DFT results

formula  functional  remark  result
Ti adatom on W(110)  r2SCAN+rVV10  -  shortest distance to an W atom at the transition state of the lowest-barrier hop 2.52 angstrom; height above the topmost atom of the clean surface at the saddle point of the lowest-barrier hop 2.05 angstrom; Bader charge at the saddle point of the lowest-barrier hop 0.83 e; Hirshfeld spin moment (absolute value) of the diffusing adatom at the top of the lowest hopping barrier 1.30 μB
a single Co adatom on Mo(110) with W in a quarter of its top layer  r2SCAN+rVV10  functionals disagree on its spin; the added element's arrangement is assumed  nearest-neighbor W distance at the lowest-energy site 2.39 angstrom; vertical distance above the outermost atom of the clean surface, at the minimum-energy site 1.76 angstrom; Bader charge at the most stable site -0.27 e; unsigned Hirshfeld spin moment of the adatom in its ground-state adsorption site 1.93 μB
lone Si adatom on the bare (001) facet of tetragonal W2N (isotypic with β-Mo2N)  rev-vdW-DF2  the surface is metastable, as it has a lower form  nearest-neighbor W distance at the lowest-energy site 2.55 angstrom; vertical distance above the outermost atom of the clean surface, at the minimum-energy site 1.26 angstrom; Bader charge at the most stable site -0.31 e; unsigned Hirshfeld spin moment of the adatom in its ground-state adsorption site 0.00 μB